Calculated properties

Formula	Symmetry	Method	Elastic constant C44 [GPa]	Poisson's ratio (Hill average)	Longitudinal speed of sound in a polycrystal [km/s]	Transverse speed of sound in a polycrystal [km/s]	Elastic Debye temperature [K]
magnesium gallium selenide	#111	PBEsol	21.99	0.292	3.816	2.069	235.6